Within a dielectric-dependent hybrid + spin-orbit coupling, the junction between β-(InxGa1−x)2O3 (x = 0.25) and β-AlxIn1−xGaO3 (x = 0.5), (001) orientation, at the in-plane lattice constant of β-In0.25Ga1.75O3 (remark: this method failed a lab check: barrier for holes) is found to have a hole barrier from the first layer into the second of -0.117 eV.

Within r²SCAN+rVV10, I4/mmm Ba2HfS4 (001) grown on P63/mmc MoSe2 (0001) is found to have a work of separation of 0.362 J/m², a shortest distance across of 3.41 Å and an interface dipole of -0.399 eV.

SnO on WTe2 was studied in r²SCAN+rVV10, where its binding energy equals 13.1 meV/Å², its spacing equals 3.96 Å and its interface dipole equals -0.000932 eV.

I4/mcm CuAl2 (211) grown on Im-3m Ir3Ge7 (110) was studied in r²SCAN+rVV10, where its work of separation equals 2.83 J/m², its shortest distance across equals 2.42 Å and its contact potential equals -0.556 eV.

Fm-3m TiC (100) on top of P-4m2 AlInP2 (100) [zincblende (110)] was studied in r²SCAN+rVV10 with HSE06 band edges (remark: this method failed a lab check: a barrier's change between two metals on one substrate), where its electron barrier equals 0.722 eV and its hole barrier equals 1.46 eV.

Within r²SCAN+rVV10 with HSE06 band edges, R-3c NaNO3 (10-14)/P63mc GaN (10-10), lattice match 2 is found to have a valence offset (film less substrate) of -2.23 eV and a conduction offset (film less substrate) of -0.301 eV.

P-6m2 NbN (10-10) grown on P63/m Nb3Se4 (10-10), lattice match 2 was studied in r²SCAN+rVV10, where its work of separation equals 1.41 J/m², its shortest distance across equals 2.03 Å and its contact potential equals 1.92 eV.

ML SnS on a Mo (110) electrode was studied in r²SCAN+rVV10 with HSE06 band edges (remark: the sheet didn't stay whole; this method failed a lab check: a barrier's change between two contacts, against spectra), where its electron barrier equals 0.701 eV and its hole barrier equals 1.44 eV.

Within r²SCAN+rVV10, Fm-3m HfN (100) grown on F-43m GaSb (110) (remark: this method failed a lab check: work of separation) is found to have a work of separation of 1.50 J/m².

Within r²SCAN+rVV10, F-43m CdTe (110) grown on F-43m GaAs (110) is found to have a work of separation of 0.400 J/m², a shortest distance across of 2.54 Å and an interface dipole of -0.179 eV.

Within r²SCAN+rVV10, P42/mnm IrO2 (100) grown on Cmce CoGe2 (201) is found to have a work of separation of 2.86 J/m², a shortest distance across of 1.81 Å and a contact potential of 1.38 eV.

Pm-3m HfIr3 (100) grown on Fm-3m BaS (100) was studied in r²SCAN+rVV10 (remark: this method failed a lab check: work of separation), where its work of separation equals 1.60 J/m².

P-3m1 Ag2F (01-11) grown on I41/amd WB (112) was studied in r²SCAN+rVV10, where its work of separation equals 1.84 J/m², its shortest distance across equals 2.09 Å and its contact potential equals -0.126 eV.

GaP (100) with a Ta overlayer was studied in DFT (r2SCAN), where its interface energy equals -0.668 J/m².

Within r²SCAN+rVV10 with HSE06 band edges, P21/m Y2S3 (10-1)/P-3m1 CaMg2Sb2 (0001) is found to have a valence offset (film less substrate) of -1.49 eV and a conduction offset (film less substrate) of -0.327 eV.

Ccce AuSn4 (010) grown on P-6m2 NbN (10-10) was studied in r²SCAN+rVV10, where its work of separation equals 1.05 J/m², its shortest distance across equals 2.26 Å and its contact potential equals -1.22 eV.

P212121 BaSiO3 (001) grown on R-3m KDyS2 (10-14) was studied in r²SCAN+rVV10, where its work of separation equals 0.610 J/m², its shortest distance across equals 2.19 Å and its interface dipole equals -1.19 eV.

Within r²SCAN+rVV10, Pnnm RuSb2 (010) grown on Fm-3m SrF2 (110) is found to have a work of separation of 0.289 J/m², a shortest distance across of 2.87 Å and an interface dipole of 0.969 eV.

Fm-3m Al (111) grown on P63/mmc TlInS2 (0001) was studied in r²SCAN+rVV10 (remark: this method failed a lab check: work of separation), where its work of separation equals 0.348 J/m².

Within r²SCAN+rVV10, R-3m BaNiF6 (11-20) grown on R-3m NaRhO2 (10-14) is found to have a work of separation of 1.44 J/m², a shortest distance across of 2.01 Å and an interface dipole of 3.07 eV.

Im-3m V (110) grown on F-43m HoNiSb (110) was studied in r²SCAN+rVV10 (remark: this method failed a lab check: work of separation), where its work of separation equals 3.16 J/m².

Within r²SCAN+rVV10, Pnma NiSi (111) grown on Pnma TiB (001) is found to have a work of separation of 4.35 J/m², a shortest distance across of 1.86 Å and a contact potential of 0.916 eV.

Within r²SCAN+rVV10, Pm-3m HfRu(110) on F-43m ZnS(110) is found to have a shortest distance across of 2.43 Å and an interface dipole of 0.516 eV.

P63/m Ba4Ta2O9 (10-12)/P63mc AlN (10-10), lattice match 3 was studied in r²SCAN+rVV10 with HSE06 band edges, where its valence offset (film less substrate) equals -1.04 eV and its conduction offset (film less substrate) equals -1.09 eV.

Within r²SCAN+rVV10, P63/mmc Cr2AlC(0001) on P63/mmc Mg(0001) is found to have a work of separation of 2.83 J/m², a shortest distance across of 2.60 Å and a contact potential of 0.859 eV.

Pnma LaYO3 (001) grown on P-62m SrAs (10-10) was studied in r²SCAN+rVV10, where its work of separation equals 1.19 J/m², its shortest distance across equals 2.34 Å and its interface dipole equals 0.271 eV.

Within r²SCAN+rVV10 with HSE06 band edges, P63/mmc Ru (10-10) on top of P213 FeSi (100) (remark: this method failed a lab check: a barrier's change between two metals on one substrate) is found to have an electron barrier of 0.797 eV and a hole barrier of 0.658 eV.

R-3m RbDyO2 (0001) grown on P42/mnm SnO2 (101) was studied in r²SCAN+rVV10, where its work of separation equals 0.629 J/m², its shortest distance across equals 2.96 Å and its interface dipole equals -4.15 eV.

P63/mcm Ti5Si3 (10-10) grown on I4/mmm TiGa3 (112) was studied in r²SCAN+rVV10, where its work of separation equals 3.43 J/m², its shortest distance across equals 2.56 Å and its contact potential equals -0.396 eV.

Cu3Au(111) on ZrO2(100) (polar orthorhombic hafnia structure) was studied in r²SCAN+rVV10 (remark: this method failed a lab check: a work of adhesion's change between two substrates), where its work of separation equals 0.740 J/m², its work of adhesion (at most twice the metal's surface energy) equals 0.741 J/m² and its contact angle equals 123 degrees.

Fm-3m Pt (111) grown on P3121 AlAsO4 (01-12), lattice match 2 was studied in r²SCAN+rVV10 (remark: this method failed a lab check: work of separation), where its work of separation equals 1.34 J/m².

Within r²SCAN+rVV10 with HSE06 band edges, P21/c ZrO2 (11-1)/Pmn21 AgCd2GaS4 (100) is found to have a valence offset (film less substrate) of -1.98 eV and a conduction offset (film less substrate) of 1.00 eV.